Q: What does optB88-vdW+U give for tetragonal Hf2 O1 [P42/mnm]?
A: The calculated band gap is 0.00 eV.

Task: estimate the r²SCAN result for monoclinic Ca4 O7 Se1 Sn2 [Pm].
Answer: mean distance from the O site to its first shell of neighbours 2.337 Å

Task: estimate the r²SCAN result for orthorhombic Cs1 I5 S1 Ta1 Tl1 [Imm2] (remark: doubtful: the cell and its end members may not have kept one structure).
Answer: energy of mixing from Cs2TaSI5 and Tl2TaSI5 in the I4mm structure 2.421 meV/atom

Q: What does PET-OMAD-S (machine-learned potential) give for orthorhombic C1 Ge3 Si3 Sn1 [Amm2]?
A: The lowest optical phonon at the zone centre (negative if imaginary) is 41.45 cm⁻¹.

Task: estimate the N12 result for rhombohedral H6 In2 Ra1 [R3m] (remark: doubtful: it includes the strain energy of another functional's geometry).
Answer: formation energy 0.25 eV/atom

Q: What does GGA-PBEsol give for rhombohedral C1 N1 Ta1 Ti1 [R-3m]?
A: The density of states within about 0.2 eV of the Fermi level is 0.335 states/eV per atom, the shear modulus (Hill average) is 199.9 GPa, the Young's modulus (Hill average) is 491.7 GPa, the elastic constant C11 is 571.1 GPa, the elastic constant C12 is 164.1 GPa and the elastic constant C13 is 183.8 GPa.

Task: estimate the GGA-PBEsol result for V2Pd5Pt [I4/mmm] (remark: not the ground state).
Answer: formation energy -0.29 eV/atom

Task: estimate the DFT-LDA result for monoclinic Ga1 N6 Sc2 Y3 [C2/m] (remark: doubtful: it includes the strain energy of another functional's geometry).
Answer: formation energy -1.82 eV/atom

Task: estimate the MS2 result for hexagonal tungsten [P6/mmm].
Answer: calculated band gap 0.00 eV
Measurements on W (phase not stated) find a band gap of 0 eV (a metal, no gap).

Q: What does SevenNet-l3i5+D3(BJ) (machine-learned potential) give for AgCd2InS4 [I-42m] (remark: without LO-TO splitting)?
A: The highest zone-center phonon frequency is 304 cm-1.

Q: What does DFT-LDA give for monoclinic Cl2 Cs2 Hf1 I4 [C2/m]?
A: The formation energy is -1.98 eV/atom.

Q: What does PET-OMat-S (machine-learned potential) give for orthorhombic Ag1 Cu3 Ru2 [Amm2] (at 3 GPa)?
A: The lowest optical phonon at the zone centre (negative if imaginary) is 55.96 cm⁻¹.